trigonal ordered Sc0.5In0.5N [P3m1, #156], (11-20) surface plane, 7.1 Å film by PBEsol -> specific surface energy 1.53 J m⁻²
Ta2NbCo9 [R-3m], (0001) surface, 18.5 Å film by PBEsol -> specific surface energy 3.02 J m⁻²
MgZrN2 [Pnma], (100) surface, 9.6 Å film by HISS (remark: doubtful: it includes the strain energy of another functional's geometry) -> specific surface energy 1.59 J m⁻²
tetragonal ordered Hf2Ge0.5Si0.5 [I422, #97], (100) surface plane, 9.8 Å film by PET-OMat-S (machine-learned potential) -> specific surface energy 2.28 J m⁻²
tetragonal TiNbRu2 [P4/mmm, #123], (110) surface plane, 4.3 Å film by r2SCAN -> specific surface energy 2.32 J m⁻²
orthorhombic WPt2Ge3 [Pmc21, #26], (110) surface plane, 10.1 Å film by r2SCAN -> specific surface energy 1.56 J m⁻²
tetragonal W8Ru [I4/mmm, #139], (100) surface plane, 9.4 Å film by r2SCAN+SOC (remark: doubtful: it includes the strain energy of another functional's geometry) -> specific surface energy 4.23 J m⁻²
Mg2ZnN2 [I4/mmm], (100) surface, 7.8 Å film by GAM -> specific surface energy 1.34 J m⁻²
tetragonal PdNiP [P4/nmm, #129], (100) surface plane, 14.3 Å film by HSE06 (remark: doubtful: it includes the strain energy of another functional's geometry) -> specific surface energy 0.71 J m⁻²
Ag2GeS2Se [Cmc21], (110) surface, 18.0 Å film by vdW-DF3-opt2 (remark: doubtful: it includes the strain energy of another functional's geometry) -> specific surface energy 0.39 J m⁻²
orthorhombic LiCaBi [Pnma, #62], (100) surface plane, 7.7 Å film by r2SCAN+D3(BJ)-ATM -> specific surface energy 0.96 J m⁻²
hexagonal Nb2IrCo3 [P63/mmc, #194], (10-10) surface plane, 8.2 Å film by PBEsol -> specific surface energy 2.81 J m⁻²